First-principles data

Cleavage along a (111) plane doped with In at Si sites in Si (silicon) (Fd-3m) (1.95 In atoms/nm² (1 per 4 primitive surface cells), charge-neutral supercell, cleaved between atomic layers 2.36 Å apart) was studied in r²SCAN (remark: on a k-mesh that may miss the band edges), where its calculated electronic band gap (cleaved without relaxation, surfaces far apart) equals 0.00 eV.